Simulation summary

Compound; Space group; Case; Method; Remark; Result
N_O point defect close to the interface of amorphous Al2O3 on amorphous InGaZnO4; -; 2.7 angstroms inside the InGaZnO4 (amorphous) from interface 2; r2SCAN; "one site in one model; shallow levels aren't counted; includes a wider rearrangement of the stack"; "stable charge with the Fermi level at the VBM of amorphous InGaZnO4 3 e; stable charge with the Fermi level at the CBM of amorphous InGaZnO4 -1 e"
cubic Cu; Fm-3m, #225; F adatom on the (111) surface, unreconstructed vicinal (557), step type: A (close-packed, square microfacet), terrace width: 12.4 Å, coverage: 1 F/7.6 Å of step; r2SCAN+rVV10 on rescaled PBEsol geometries; not checked against measurements; "binding energy to the step (from its best terrace site to its best step site, positive if it gathers at steps) 0.36 eV; change in the step energy per length (on moving the F from the terrace to the step) -47 meV/Å; log10 of the ratio of its best step site's occupancy to its best terrace site's (dilute Boltzmann estimate at 25 °C) 6.1; log10 of the ratio of its best step site's occupancy to its best terrace site's (dilute Boltzmann estimate at 200 °C) 3.8; log10 of the ratio of its best step site's occupancy to its best terrace site's (dilute Boltzmann estimate at 400 °C) 2.7"
hydrogenated a-SiCN containing 39 atom % H (Si36N22C28H54 supercell); -; reaction Si-H + NH3 → Si-NH2 + H2 of one molecule with one Si-H bond, for a single site chosen for its low-energy transition state, bond length 1.49 Å, the Si under attack bound to 1 H, 1 N and 2 C and the departing H to 1 Si; r2SCAN+rVV10; "this method missed its lab check on reaction energies; the glass is a bond-switching model"; "free energy of reaction (each gas at 1 bar, with the by-product removed to the gas, 25 °C) -0.68 eV; free energy of reaction (each gas at 1 bar, with the by-product removed to the gas, 400 °C) -0.60 eV; free energy of reaction (each gas at 1 bar, with the by-product removed to the gas, 900 °C) -0.55 eV"
polar orthorhombic (Pca21) HfO2 with Si on 6.25% of the cation sites; -; clamped to the polar phase's (111) plane at +1% biaxial strain, in its own lowest orientation, one quasi-random Hf30Si2O64 cell; r2SCAN+rVV10; not checked against measurements; "shortest edge of the pseudocubic cell 5.000 Å; middle edge of the pseudocubic cell 5.022 Å; longest edge of the pseudocubic cell 5.304 Å"